{"formula": "gallium aluminum antimonide GaAlSb2", "sg": "P-4m2", "xc": "vdW-DF-cx", "hole mass (harmonic mean over directions) [m_e]": 0.083}
{"formula": "Sn3SiO8", "sg": "Immm", "xc": "PBEsol", "hole mass (harmonic mean over directions) [m_e]": 1.371, "shear modulus (Hill average) [GPa]": 90.23, "Young's modulus (Hill average) [GPa]": 236.0, "highest zone-centre vibration of the computed cell [cm⁻¹]": 797.2, "energy of mixing from SnO2 and SiO2 in the P42/mnm structure [meV/atom]": 85.95, "Poisson's ratio (Hill average)": 0.308}
{"formula": "InBPSb", "sg": "R3m", "case": "under biaxial strain of +3% in the (0001) plane, other dimensions fixed", "xc": "LDA+SOC", "remark": "doubtful: the gap is so narrow that the bands may be inverted", "hole mass (harmonic mean over directions) [m_e]": 0.085}
{"formula": "gold sulfide Au2S", "sg": "Pn-3m", "xc": "PBE+D4", "hole mass (harmonic mean over directions) [m_e]": 0.434}
{"formula": "scandium aluminum nitride ScAlN2", "sg": "R3m", "xc": "PBE", "remark": "doubtful", "hole mass (harmonic mean over directions) [m_e]": 2.326}
{"formula": "cubic BAs", "case": "(001) plane strained biaxially by -1.2%", "xc": "PBEsol", "hole mass (harmonic mean over directions) [m_e]": 0.229, "shear modulus (Hill average) [GPa]": 131.2, "Young's modulus (Hill average) [GPa]": 305.4, "energy relative to the unstrained cell [meV/atom]": 4.013, "mean in-plane stress, positive in tension [GPa]": -3.910, "observed": "unstrained BAs (cubic, F-43m): shear modulus = 128 GPa, Young's modulus = 388 GPa (single crystal)"}
{"formula": "vacancy-ordered double perovskite Cs2SnCl6", "case": "under an applied pressure of 6 GPa", "xc": "LDA", "remark": "doubtful", "hole mass (harmonic mean over directions) [m_e]": 1.009}
{"formula": "hexagonal ZnTe", "sg": "P63mc", "case": "under an applied pressure of 4.5 GPa", "xc": "LDA", "hole mass (harmonic mean over directions) [m_e]": 0.248, "observed": "ZnTe (zincblende, F-43m) at ambient pressure: hole mass = 0.68 m_e (300 K)"}
{"formula": "Cd2SSe", "sg": "P-4m2", "xc": "AM05", "hole mass (harmonic mean over directions) [m_e]": 0.216}
{"formula": "indium chloride InCl", "sg": "Fm-3m", "xc": "TASK", "hole mass (harmonic mean over directions) [m_e]": 0.407}
{"formula": "PbBrCl", "sg": "P4/nmm", "xc": "GLLB-SC", "hole mass (harmonic mean over directions) [m_e]": 0.767}
{"formula": "lithium silver chloride LiAg3Cl4", "sg": "Pm-3m", "xc": "PBE", "hole mass (harmonic mean over directions) [m_e]": 0.794, "energy of mixing from AgCl and LiCl in the Fm-3m structure [meV/atom]": 19.85}